Calculations on TiLi2S3 (Fddd) (gap: G0W0, wavelength: 589, thickness: 500) with r²SCAN+rVV10 with independent particles and G0W0's gap yield a polarization-dependent absorption edge shift of 0.07 eV, an absorption coefficient at 589 nm of 2.65 per μm, a photovoltaic efficiency limit for an absorber thickness of 500 nm of 18.7 % and an electronic contribution to the relative permittivity at the independent-particle level of 8.59. Calculations on MoCaBa3O7 (P2/m) with r²SCAN with independent particles and HSE06's gap yield an electronic contribution to the relative permittivity at the independent-particle level of 4.41, an Abbe's number of 17.2, a polarization-dependent absorption edge shift of 0.07 eV, a photovoltaic efficiency limit for an absorber thickness of 500 nm of 2.3 % and an absorption coefficient at 589 nm of 0.00 per μm. With strained cells' levels (r²SCAN, without spin-orbit coupling), we obtain for Al4Ga2O9 (P-3c1) (temperature: 300, bands: hse06, carriers: holes, doping: 19) a deformation potential E_def of the valence band of 1.5 eV. With r2SCAN, we obtain for LiRu2As (Fm-3m) a mean interband contribution to Im ε between 800 and 2500 nm of 8.3, a mean absorption cross section per unit volume of a small sphere in water at wavelengths from 700 to 1350 nm of 7.8 μm² per μm³ and a mean absorption cross section per unit volume of a small sphere in water at wavelengths from 400 to 700 nm of 16.1 μm² per μm³. Calculations on NbO2F (Pma2) with r2SCAN yield a high-frequency dielectric constant ε_∞ of 4.26, a lowest optic-mode frequency ω_opt,min of -26 1/cm, a top of the phonon spectrum at Γ with the LO–TO correction applied of 1018 1/cm, a refractive index for light polarised along the slowest principal axis of 2.27 and a largest principal value of Z*(Nb) of 9.37 e. Calculations on Al2Be2Y (P4/nmm) with r2SCAN yield a formation energy from the elements of -0.23 eV per atom. With r2SCAN, we obtain for GeTe3I2 (P-3m1) an electron density-of-states effective mass of 0.32 mₑ, a m*_e along the lightest axis of 0.17 mₑ, a largest principal value of the conduction-band effective mass tensor of 1.14 mₑ, an energy separation to the next conduction band at the CBM of 0.35 eV, a valence-band DOS effective mass of 4.03 mₑ and a hole effective mass in the lightest direction of 0.57 mₑ. Calculations on rhombohedral SnCdO3 with r²SCAN+rVV10 yield a formation energy from the elements of -1.71 eV per atom. As measured, Ga2S3 (Cc) has a band gap of 3.2 eV. With HSE06, we obtain for alpha′-Ga2S3 (Cc) a calculated minimum vertical gap between the valence and conduction bands of 2.98 eV. With r2SCAN, we obtain for Mg2CaGe2 (I4/mmm) a formation energy from the elements of -0.47 eV per atom. Calculations on Al2WNb5Zr4 (Amm2) with r2SCAN yield a total magnetic moment per atom of 0.00 μB per atom. With r2SCAN, we obtain for Ca2Pd4P3 (I-4m2) a calculated density of 6.17 g/cc, an E_compound − E_competing phases of -12 meV/atom, a crystal binding energy relative to isolated atoms of 4.39 eV per atom and a total DOS at the Fermi energy of 0.35 per eV per atom. With time-dependent LDA, we obtain for EuB6 (Pm-3m) a main EELS peak energy (TDDFT) of 19.5 eV. Calculations on Au2Li3I5 (C222_1) with r2SCAN yield a calculated density of 5.05 g/cc, an E_compound − E_competing phases of 17 meV/atom and a crystal binding energy relative to isolated atoms of 2.64 eV per atom. With r2SCAN, we obtain for Ga4HoNa (P-6m2) a calculated density of 6.65 g/cc, an E_compound − E_competing phases of -13 meV/atom and a total DOS at the Fermi energy of 0.09 per eV per atom. Calculations on Hg3B2F7 (R-3m) with r²SCAN+rVV10, from the optical spectrum yield a Drude plasma frequency of 2.47 eV.